Computed values

At the ωB97X-D3(BJ) level, gaseous SiMe3(O2CH)⁺ (doublet, cation of: (formato)trimethylsilane) shows a maximum Hirshfeld spin population on a single CH3 ligand of 0.75 and a Hirshfeld spin population on the formato ligand of 0.03. At the rev-vdW-DF2 level, the reaction RhCp(CO)* → Rh(Cp)* + CO* on Rh(111) (remark: this method puts whole depositions too far uphill) shows an energy change of the surface reaction, each species adsorbed on its own of 0.00 eV. According to HSE06, V_O–F complex near the a-HfO2/a-In2O3 interface (1.0 Å from interface 1 on the amorphous HfO2 side) (remark: one site in one model) has a M_tot (spin) for charge state +1 of 0.00 μB, a shortest bond distance from the F atom, to a neighbouring Hf, charge state +1 of 2.303 Å and an IAO-based partial atomic charge on F at total charge +1 of -0.50 e. According to RPBE, vanadium at a substitutional site in fcc Ni (remark: this method missed its lab check) has an elastic dipole P, with Pij = P δij (positive for expansion of the host) of 1.4 eV. According to rev-vdW-DF2, the reaction SiClCH3* → CH3* + SiCl* on Ni/Si-terminated NiSi(111) has a carbon-silicon distance in the activated complex (bond being broken) of 2.08 Å, a modulus of the imaginary harmonic frequency of the transition structure on a rigid slab of 146 1/cm, a net charge on the adsorbate at the saddle point (Bader partitioning) of -0.30 e and a zero-point energy correction to the forward activation energy of -0.04 eV. At the rev-vdW-DF2 level, AlF on Al-terminated γ-TiAl(110) shows a minimum bond length from adsorbed-species aluminum to surface titanium of 2.54 Å, a minimum Al-Al bond length between adsorbate and surface of 2.84 Å and a d_Al–F of the adsorbed species of 1.67 Å. At the rev-vdW-DF2 level, solid Ni(C6H14NO)2 (C6H14NO has SMILES CN(C)C(C)(C)C[O-]) (crystal type: molecular, space group: Pbca, formula units per cell: 4) shows a density ρ of 1.428 g/cm^3, a shortest unit-cell edge of 7.239 Å, a length of the second-longest crystallographic axis of 10.590 Å, a largest unit cell dimension of 17.663 Å and a lowest zone-centre optical phonon wavenumber of 25 1/cm. According to LAK + Landauer transport, Ti at the (20-21)[1-210] symmetric tilt boundary in hexagonal close-packed Ru (substitutional at Ru site, 1.39 solute atoms/nm²) (remark: the same calculation in r2SCAN missed its lab check on pure metals' clean boundaries; may not be converged) has a RA_doped − RA_clean of 0.091 fΩ m², a RA of 0.557 fΩ m², a mean electron reflectivity of 45.6 % and a Landauer conductance per unit cross-sectional area of 0.8185 ×10¹⁵ S/m². At the RPBE//r²SCAN+rVV10 level, the reaction N (adatom) + As (top layer) → N (top layer) + As (adatom) (an adatom's exchange into the top layer) on clean AlAs(110) (1.36 nm² cell) (remark: not checked against measurements) shows an energy change of the reaction of -1.26 eV and a reaction energy to the product, at the best site found of -1.38 eV. At the r2SCAN level, an O atom (bonded to 2 In and 1 Ga; 3.87 Å from the defect) at interstitial H (charge -1; as a hydroxyl; nearest metals Ga at 2.4 Å, Ga at 2.5 Å, In at 2.6 Å, Zn at 3.0 Å and In at 3.1 Å) in a-InGaZnO (In:Ga:Zn = 5:1:3) (remark: such values missed their lab check; a learned potential made the glass; it may ionize in a larger cell; metals trap two of the electrons, and in HSE06 such forms are almost never as stable as charge +1; includes a lasting rearrangement of the glass) shows a C_Q (e²qQ/h) of ¹⁷O of 3.97 MHz and a quadrupolar asymmetry parameter ηQ of 0.49. At the RPBE on rescaled r²SCAN geometries level, a free-standing [111] nanowire (d = 0.47 nm) of Ag (Fm-3m) (periodic cell containing 7 atoms) (remark: this method missed its lab check on elements' work functions; run without spin, though it may be magnetic) shows a work function Φ of 4.34 eV. According to RPBE//r²SCAN+rVV10, initially bare monoclinic HfO2(-111), after adsorbing 5.3 HCl per nm² (1.31 nm² cell) (remark: a rebuilt layer, which a real surface needn't reach) has a ΔE_vac vs. the unmodified surface (referenced to the potential deep in the slab) of 0.71 eV.